{"compound": "InGaZnO4 in the amorphous phase", "system": "O atom (bonded to 1 Ga and 3 Zn; 2.85 Å from the defect) at an O vacancy (charge +2; the missing O was bonded to 3 In and 1 Ga; nearest metals In at 2.2 Å, Ga at 2.4 Å, In at 2.4 Å, In at 2.6 Å and Ga at 3.4 Å)", "method": "LAK on r2SCAN geometries", "remark": "such values missed their lab check; a learned potential made the glass", "¹⁷O C_Q [MHz]": -4.24}